At the r²SCAN level, tetragonal sodium magnesium antimonide (NaMgSb) in P4/nmm shows a bulk modulus of 29 GPa.